{"formula": "low-density amorphous structure of InGaZnO4 at 5.24 grams per cubic centimetre", "case": "Zn atom (bonded to 4 O at 1.91 to 2.08 Å), defect-free, quenched sample 1", "xc": "r2SCAN with semicore states", "remark": "such values missed their lab check; a learned potential made the glass", "⁶⁷Zn C_Q [MHz]": 25.4}